DFT results

1. monoclinic hafnium oxide, O$_{i}$–Si$_{Hf}$ center, charge -1, spin 1/2, about C1 symmetry, nucleus: O with 1 Si at 1.63 Å and 1 Hf at 2.23 Å, part of the defect, 1.98 Å from the atom with the most spin: DD-PBE0 on HSE06 geometries (remark: this charge is never the stable one) ¹⁷O hyperfine coupling (A$_{xx}$ + A$_{yy}$ + A$_{zz}$)/3 -88.4 MHz, A$_{dip}$(¹⁷O) (A∥ = A$_{iso}$ + 2A_dip) -78.6 MHz, eQV_zz/h at the ¹⁷O nucleus -6.46 MHz, Voronoi spin population of the atom 0.462 electrons
2. α-quartz silica [P3$_2$21, no. 154], Cu$_{i}$–Al$_{Si}$ center, charge +1, spin 1/2, about C1 symmetry, nucleus: O with 2 Si at 1.63 to 1.66 Å, 2.4 Å from the atom with the most spin: r2SCAN on HSE06 geometries (remark: in a test radical the isotropic part was over 25% off the all-electron value) ¹⁷O hyperfine coupling (A$_{xx}$ + A$_{yy}$ + A$_{zz}$)/3 -11.0 MHz, A$_{dip}$(¹⁷O) (A∥ = A$_{iso}$ + 2A_dip) -4.44 MHz
3. InGaZnO4 [P2/m], interstitial Ga, Ga and Zn ordered in rows, charge +2, spin 1/2, about Cs symmetry, nucleus: O with 1 Ga at 1.91 Å, 1 Zn at 2.08 Å and 2 In at 2.22 Å, 2.96 Å from the atom with the most spin, mean of 2 alike: PBEsol on HSE06 geometries (remark: this charge is never the stable one) ¹⁷O hyperfine coupling (A$_{xx}$ + A$_{yy}$ + A$_{zz}$)/3 -70.0 MHz, A$_{dip}$(¹⁷O) (A∥ = A$_{iso}$ + 2A_dip) -8.92 MHz, eQV_zz/h at the ¹⁷O nucleus -2.68 MHz, Voronoi spin population of the atom 0.066 electrons
4. α-alumina, P$_{Al}$ center, charge -3, spin 1/2, about C1 symmetry, nucleus: O with 3 Al at 1.77 to 1.83 Å, 2.38 Å from the atom with the most spin: r2SCAN on HSE06 geometries (remark: this charge is never the stable one; in a test radical the isotropic part was over 25% off the all-electron value) ¹⁷O hyperfine coupling (A$_{xx}$ + A$_{yy}$ + A$_{zz}$)/3 -80.9 MHz, A$_{dip}$(¹⁷O) (A∥ = A$_{iso}$ + 2A_dip) -13.2 MHz
5. wurtzite ZnO [P63mc], Si on Zn's site next to a vacancy of Zn, charge +2, spin 1, about Cs symmetry, nucleus: O with 4 Zn at 1.95 to 1.98 Å, 3.03 Å from the atom with the most spin, mean of 2 alike: DD-PBE0 on HSE06 geometries ¹⁷O hyperfine coupling (A$_{xx}$ + A$_{yy}$ + A$_{zz}$)/3 -1.74 MHz, A$_{dip}$(¹⁷O) (A∥ = A$_{iso}$ + 2A_dip) -2.92 MHz, eQV_zz/h at the ¹⁷O nucleus -0.62 MHz, Voronoi spin population of the atom 0.031 electrons
6. zircon-type hafnium silicate, P$_{Si}$ center, charge 0, spin 1/2, about C2 symmetry, nucleus: O with 1 Si at 1.63 Å and 2 Hf at 2.12 to 2.26 Å, 3.31 Å from the atom with the most spin, mean of 2 alike: r2SCAN on HSE06 geometries (remark: this charge is never the stable one; in a test radical the isotropic part was over 25% off the all-electron value) ¹⁷O hyperfine coupling (A$_{xx}$ + A$_{yy}$ + A$_{zz}$)/3 -7.33 MHz, A$_{dip}$(¹⁷O) (A∥ = A$_{iso}$ + 2A_dip) -1.07 MHz
7. ordered Hf$_{0.5}$Zr$_{0.5}$O$_2$ [Pc, no. 7], Si$_{Hf}$ center, polar orthorhombic phase, Hf and Zr in alternate (001) planes, charge -1, spin 1/2, about C1 symmetry, nucleus: O with 1 Si at 1.67 Å, 1 Hf at 2.17 Å and 1 Zr at 2.24 Å, 1.67 Å from the atom with the most spin: HSE06 ¹⁷O hyperfine coupling (A$_{xx}$ + A$_{yy}$ + A$_{zz}$)/3 -67.1 MHz, A$_{dip}$(¹⁷O) (A∥ = A$_{iso}$ + 2A_dip) -10.7 MHz, Voronoi spin population of the atom 0.066 electrons, PAW-sphere s spin population of the atom 0.008 electrons, net p-electron spin within the atom's projector augmented-wave sphere 0.047 electrons